First-principles data

monoclinic In3 Sc2 Te6 Y1 [C2/m]; r2SCAN; lowest optical phonon frequency at Γ (imaginary shown as negative): 37.13 1/cm